According to r2SCAN+U, monoclinic CaSnVO5 (space group C2/c) has a magnetic moment of 0.0 μB/atom.
At the r²SCAN level, monoclinic Cs2Cd2O3 (space group P21/c) shows a formation energy of -1.2 eV/atom.
At the r²SCAN level, orthorhombic La3Ag6In5 (space group Immm) shows a reflectance (450 nm) of 52 %, a reflectance (550 nm) of 57 %, a reflectance (633 nm) of 55 % and a reflectance (650 nm) of 55 %.
According to r²SCAN, monoclinic Rh3Bi2Te2 (space group P21/c) has a plasma frequency of 2.48 eV, a rms Fermi velocity of 2.62 ×10⁵ m/s, a resistivity times mean free path of 23.4 ×10⁻¹⁶ Ω m², a lowest plasma frequency of 2.11 eV, a highest plasma frequency of 2.96 eV and a resistivity times mean free path along best axis of 17.8 ×10⁻¹⁶ Ω m².
At the r2SCAN+SOC level, cubic Na6(SO4)2IF (space group Fm-3m) shows a valence spin splitting of 0.00 meV, a valence spin splitting coefficient α of 0.00 eV Å, a conduction spin splitting of 0.00 meV and a conduction spin splitting coefficient α of 0.00 eV Å.
At the r²SCAN level, cubic Pd6Ag2S (space group Fm-3m) shows a colour CIELAB (L*) of 71, a colour CIELAB (a*) of 1, a colour CIELAB (b*) of -1 and a colour CIELAB (C*) of 1.
At the r²SCAN level, rhombohedral Mg2AgAu4Al (space group R-3m) shows a plasma frequency of 7.49 eV, a rms Fermi velocity of 12.2 ×10⁵ m/s, a resistivity times mean free path of 11.0 ×10⁻¹⁶ Ω m², a lowest plasma frequency of 6.91 eV, a highest plasma frequency of 7.77 eV and a resistivity times mean free path along best axis of 10.4 ×10⁻¹⁶ Ω m².
According to r2SCAN+rVV10, rhombohedral Ti5P2Te4 (space group R-3m) has a plasma frequency of 1.82 eV, a rms Fermi velocity of 2.72 ×10⁵ m/s, a resistivity times mean free path of 46.3 ×10⁻¹⁶ Ω m², a lowest plasma frequency of 1.06 eV, a highest plasma frequency of 2.09 eV and a resistivity times mean free path along best axis of 34.4 ×10⁻¹⁶ Ω m².
According to r2SCAN+rVV10, Y2S (space group P-3m1) has a volume of 26 Å³/atom.
According to r²SCAN, tetragonal La2Ni4AlP3 (space group P-4m2) has a nearest neighbours (Ni–P) of 2.35 Å, a nearest neighbours (Ni–Al) of 2.37 Å and a nearest neighbours (La–P) of 3.06 Å.
According to r²SCAN, orthorhombic MgCuIn2 (space group Cmcm) has an elastic constant (C44) of 32.3 GPa, an elastic constant (C55) of 45.0 GPa and an elastic constant (C66) of 14.1 GPa.
According to r²SCAN, monoclinic Nd4Cu2O7 (space group C2/m) (remark: 4f levels left out) has a gap slope with pressure of 15.9 meV/GPa, a calculated gap slope with log volume of -1.96 eV, a calculated least direct gap slope with log volume of 0.07 eV and a hydrostatic bulk modulus of 124 GPa.